Calculated properties

δ′-Ti2N (I41/amd), (110) surface, 4.4 Å film by PBE -> ⟨d_NN⟩ 1.972 Å, film thickness measured between the outermost atomic centers 2.869 Å, shortest interatomic distance d_min 1.931 Å